When Li2CoO3 in Fddd is calculated with HSE06, the density is 4.26 g/cm³.

We ran r2SCAN on AgCuRu₂O₆ in Immm and found that its volume is 10.4 Å³/atom.

We ran PBE on Ti₂Nb₃ in I4/mmm and found that its bulk modulus is 139 GPa.

We ran PBE on CeNiSn in F-43m and found that its formation energy is -0.63 eV/atom.